Crystal, Functional, Remark, Segregation energy from its most stable site in bulk Rh (negative if bound) [eV]
Zr migration along the Σ5 (210)[001] symmetric tilt grain boundary in fcc Rh, PBEsol, the same calculation in r2SCAN missed its lab check, -0.73